compound & symmetry & functional & average DOS within approximately ±0.2 eV of the Fermi level [states/eV per atom] \\
\hline
SnAg$_4$ & I4/m & HISS & 0.209 \\